DFT results

ionization equilibrium H$_3$PO$_2$ ⇌ H⁺ + H$_2$PO$_2$⁻ (aqueous), ligand, in any protonation state: hypophosphite by LC-ωPBE-D3(BJ)/SMD//B3LYP-D4 with no outer waters and a literature proton hydration energy (remark: the same calculation in ωB97M-V/SMD missed its lab check; the method's mean absolute error on like measurements is 3.8 log units) -> ionisation constant pKa at 25 °C 4.2
diamond cubic Si (space group Fd-3m), Al on Si's site next to Te on Si's site, charge +1, atom: Si with 3 Si at 2.34 to 2.35 Å and 1 Te at 2.60 Å, 2.6 Å from the defect by HSE06 ΔSCF on r²SCAN geometries (remark: such values missed their lab check; one k-point can split like atoms by about 0.3 eV; the frozen core may make Si's shifts 10 to 20% too large) -> binding-energy shift of the Si 2p photoemission peak from its position in the defect-free material 1.03 eV
polar o-phase of ZrO$_2$ (space group Pca2_1) doped with Mo at 12.5% of cation sites and charge-balanced by vacancies on 6.25% of cation sites, σ = 0, Zr$_{26}$Mo$_4$O$_{64}$ SQS (one configuration), homogeneous P reversal through Pbcm, O anions traversing the metal planes by HSE06 on r²SCAN+rVV10 geometries (remark: not checked against measurements) -> ferroelectric switching energy barrier 175.2 meV per formula unit
(2×1)-reconstructed Si$_{0.5}$Ge$_{0.5}$(100) with each dimer atom capped by one H, reaction Ge-H* + AsH3 → Ge-AsH2* + H2, lateral cell area 1.22 nm², under 10 Pa of gas by transition-state theory on r²SCAN+rVV10 (remark: this method missed its lab check on sticking probabilities; one random arrangement of the alloy; with estimated vibrations) -> log10(r$_{net}$ / s⁻¹) per site at 150 °C, competing reactions neglected -18.1, log10(r$_{net}$ / s⁻¹) per site at 250 °C, competing reactions neglected -14.3, log10(r$_{net}$ / s⁻¹) per site at 350 °C, competing reactions neglected -11.7, log10(r$_{net}$ / s⁻¹) per site at 450 °C, competing reactions neglected -9.8
Nb vacancy on Al-terminated D022 Al3Nb(110), ideal surface with the energetically preferred termination by r2SCAN (remark: not checked against measurements; a lower path may exist; may include the magnetism of the slab's underside; uses lower magnetic states in which it wasn't relaxed; an unusually large prefactor, for which the harmonic approximation is untested) -> harmonic TST attempt frequency for the [$\bar{1}$10] hop 2300 THz
W(110) (clean surface), reaction Hf(NMe2)4 → C8H23HfN4* + H* (by C-H scission; Hf(NMe2)4 = tetrakis(dimethylamido)hafnium) at a full inhibitor layer of 3-hexyne (bound by hexyne → C6H9* + ½ H2; 3.4 per nm²), less one molecule per cell,, slab cell with a surface area of 1.48 nm² by r²SCAN+rVV10 -> Bader partial charge on the reacting W atom in the transition-state structure 0.17 e, Bader partial charge on the reacting C atom in the transition-state structure 0.36 e, Bader partial charge on the reacting H atom in the transition-state structure -0.28 e
Langmuir–Hinshelwood step IrH* + H* → Ir* + H$_2$* on the Al/Ir-terminated (110) face of IrAl by RPBE//rev-vdW-DF2 (remark: this method puts whole depositions too far uphill) -> reaction energy E$_{rxn}$, non-interacting separate adsorbates 0.93 eV
amorphous In-Ga-Zn oxide (In:Ga:Zn = 10:1:1), nearest metal to an H on metal at an O vacancy holding one H (charge -1; with two electrons trapped on metals) by LAK ΔSCF on r²SCAN geometries (remark: not checked against measurements; a learned potential made the glass; most sites may ionize in a larger cell; some sites include a lasting rearrangement of the glass; most sites are probably less stable than at charge +1) -> site-to-site variation (1σ) in the In 3d core-level shift across the 7 sites where the atom in question is In 0.13 eV
amorphous SiO2 with 4.1 OH per nm², TiBr4 adsorbed, 1.45 nm² cell by transition-state theory on optB88-vdW//r²SCAN+rVV10 (remark: not checked against measurements; one patch of a glass that a learned potential made; the reference surface relaxed to a lower form; the slab has a lower form) -> activation energy of non-dissociative desorption at 250 °C (Arrhenius) 0.66 eV, log10(k$_{des}$/s⁻¹) for molecular desorption at 150 °C 9.5, log10(k$_{des}$/s⁻¹) for molecular desorption at 250 °C 11.0, log10(k$_{des}$/s⁻¹) for molecular desorption at 350 °C 12.0, log10(k$_{des}$/s⁻¹) for molecular desorption at 450 °C 12.7
HfSiO4 (space group I41/amd), vacancy of Si, in its lowest form at each charge by HSE06 (remark: the same atoms are lower as another defect; not checked against measurements) -> relaxation volume of the defect with charge 0 4.6 Å³
orthorhombic Al$_2$Ti (space group Cmmm), atomic site-swapping disorder, S$_{LRO}$ = -0.01, versus 1 for the ordered crystal and 0 for random site occupancy, static ions, orientational average by LDA + Kubo-Greenwood on PBEsol geometries (remark: not checked against measurements; run without spin, though such a defect may be magnetic) -> electrical resistivity in the T → 0 limit 145 μΩ-cm
one H$_2$ molecule on free-standing single-layer graphene with one O-substituted nanopore (six C atoms of one ring removed, 6 edge C → O) by HSE06-D3(BJ) on r²SCAN+rVV10 geometries (remark: r2SCAN+rVV10 missed its lab check on the few such cases measured; partly strain, at r2SCAN+rVV10's lattice constant) -> transition-state energy E$_{TS}$ for crossing the membrane, relative to the free gas 0.010 eV, activation energy for permeation from the physisorbed state 0.080 eV
cubic platinum (space group Fm$\bar{3}$m), indium on the platinum sublattice at the γ$_{us}$ configuration for (111) slip by 1/6[11$\bar{2}$] by r2SCAN (remark: not checked against measurements) -> ΔE$_{seg}$ (site adjacent to the fault plane, nearest position, negative = segregation favored) -0.118 eV, Δγ per 1% of sites (dilute random solution estimate) -7.2 mJ/m²
cubic elemental rhodium (space group Fm$\bar{3}$m), zirconium replacing rhodium at the intrinsic stacking fault on the (111) plane by PBEsol on r²SCAN geometries (remark: not checked against measurements) -> ΔE$_{seg}$ (site adjacent to the fault plane, nearest position, negative = segregation favored) -0.210 eV
gaseous C2F5CN, name: pentafluoropropionitrile by PBE0-D3(BJ)//ωB97X-D3(BJ) -> IP_vert 13.36 eV
BN (space group F-43m), P on B's site by r2SCAN -> d$_{NN}$(P–N) at q = +2 1.61 Å, off-center displacement of P (charge state +2) 0.00 Å, d$_{NN}$(P–N) at q = +1 1.64 Å, off-center displacement of P (charge state +1) 0.20 Å, d$_{NN}$(P–N) at q = 0 1.64 Å, off-center displacement of P (charge state 0) 0.33 Å